Computed values

PBEsol gives LiCoC4O4 in I-4m2 a computed bandgap energy of 3.26 eV. r²SCAN gives MoIn₂SbO₈ in Cmmm a me* of 0.69 m_e. PBEsol predicts that Ru₂FeAl in Fm3̄m (remark: not the ground state) has a mean atomic volume of 12.8 Å^3/atom. HSE06 gives MgAuSb in F4̄3m (+1% biaxial strain in the (001) plane) a mean atomic volume of 22.7 Å^3/atom.